First-principles data

one-shot HSE06 on r2SCAN+rVV10 orbitals and geometries gives a freestanding ZrO2 membrane with (001) faces and 6 cation layers, derived from the polar oIII polymorph (Pca2_1) (P along [001], 1×2 supercell, 2 each of OH⁻ on the (+) polar surface and H⁺ on the (−) polar surface, Zr-site doping with 2 Nd plus 1 O vacancy per 53 Å² supercell, Nd in cation layer 1 counted from the (−) surface) (remark: the same calculation in r2SCAN+rVV10 missed its lab check; includes a rearrangement of a face with the dopants in the middle) a segregation energy from the film center, negative if favorable of -0.411 eV per Nd.